First-principles data

With r2SCAN, we obtain for YFe (Pnma) a resistivity times mean free path along worst axis of 80.5 ×10⁻¹⁶ Ω m².